Formula; Case; Method; Remark; Energy change on adsorption of the intact molecule (negative if bound) [eV]
amorphous SiO2 surface bearing 4.1 OH groups per nm²; "bis(cyclopentadienyl)ruthenium adsorbed on a full inhibitor layer of acetic acid (bound by AcOH + OH* → C2H3O2* + H2O; 3.4 per nm²), less one molecule per cell,, supercell area of 1.45 nm²"; HSE06-D3(BJ)//r2SCAN+rVV10; "not checked against measurements; one patch of a glass that a learned potential made; the slab has a lower form"; -0.69